First-principles data

Within PBEsol (partly with r²SCAN force constants) + T-matrix and Boltzmann transport, nickel incorporated on the gallium sublattice (NiGa) in corundum-type Ga2O3 (1 × 10^20 defects per cm^3, each with charge -1 and 2 unpaired electrons, no phonon scattering by free carriers) (remark: the same calculation in r2SCAN missed its lab check on dopants that give free carriers; the defect's scattering is probably a little low; leaves out scattering by the defect's spin or reorientation) is found to have a κL (⊥ c, 300 K) of 14.8 W/m·K and a lattice contribution to the thermal conductivity in the c direction at 300 K of 15.3 W/m·K.
Within r²SCAN + T-matrix and Boltzmann transport, strontium incorporated on the silicon sublattice (SrSi) in beta-Si3N4 (q = -2, Sr relaxed into a vacancy–Sr_i-like complex, phonon–electron scattering omitted, n_def = 1 × 10^20 cm^-3, directional avg.) (remark: this method missed its lab check on dopants that give free carriers; the defect's scattering is probably a little low; this method makes the pure crystal's conductivity far too high) is found to have a 300 K lattice thermal conductivity with phonon MFPs boundary-limited to 20 nm of 15.0 W/m·K, a 300 K lattice thermal conductivity with phonon MFPs boundary-limited to 100 nm of 26.0 W/m·K and a 300 K lattice thermal conductivity with phonon MFPs boundary-limited to 1000 nm of 39.9 W/m·K.
Tungsten incorporated on the carbon sublattice (WC) in 4H-SiC (4H structure, W relaxed to an interstitial-like position next to the vacant hexagonal carbon site, defect charge +2, 1×10²⁰ defects per cm³, excluding scattering by free carriers, mean over crystal directions) was studied in PBEsol (partly with r²SCAN force constants) + T-matrix and Boltzmann transport (remark: the same calculation in r2SCAN missed its lab check on dopants that give free carriers; from a small supercell, whose images affect the defect strongly), where its lattice thermal conductivity κL at 300 K in the mass-only approximation for defect scattering equals 127 W/m·K.
Within PBEsol (partly with r²SCAN force constants) + T-matrix and Boltzmann transport, interstitial Pt in diamond-cubic Ge in Fd-3m (neutral, 1e20 defects/cm³) (remark: the same calculation in r2SCAN missed its lab check; from a small supercell, whose images affect the defect strongly; the host's gap nearly or wholly closes in this functional; rough, as an atom is too loosely held to be harmonic; sensitive to a small gap between the defect's levels) is found to have a 300 K lattice thermal conductivity with phonon MFPs boundary-limited to 20 nm of 5.23 W/m·K, a 300 K lattice thermal conductivity with phonon MFPs boundary-limited to 100 nm of 8.82 W/m·K and a 300 K lattice thermal conductivity with phonon MFPs boundary-limited to 1000 nm of 12.7 W/m·K.
Ca on In's site in bixbyite In2O3 in Ia-3 (C2-symmetric In site, charge +1, no free-carrier scattering, 1e20 defects/cm³) was studied in PBEsol (partly with r²SCAN force constants) + T-matrix and Boltzmann transport (remark: the same calculation in r2SCAN missed its lab check on dopants that give free carriers), where its lattice thermal conductivity κL at 300 K in the mass-only approximation for defect scattering equals 12.4 W/m·K.
Cobalt incorporated on the gallium sublattice (CoGa) in GaN (q = +2, without phonon-carrier scattering, orientational average) was studied in HSE06 (partly with r²SCAN force constants) + T-matrix and Boltzmann transport (remark: the same calculation in r2SCAN missed its lab check on dopants that give free carriers; the defect's scattering is probably a little low; the change in the bonds probably reaches beyond the atoms calculated; from a small supercell, whose images affect the defect strongly), where its phonon thermal conductivity at 300 K and a defect density of 1 × 10¹⁷ cm⁻³ equals 238 W/m·K, its phonon thermal conductivity at 300 K and a defect density of 1 × 10¹⁸ cm⁻³ equals 236 W/m·K, its κL at 300 K with 1 × 10¹⁹ defects/cm³ equals 220 W/m·K, its lattice thermal conductivity at 300 K for a defect concentration of 1 × 10²⁰ cm⁻³ equals 160 W/m·K and its κ_lat(300 K) at a defect concentration of 1×10²¹ cm⁻³ equals 88.2 W/m·K.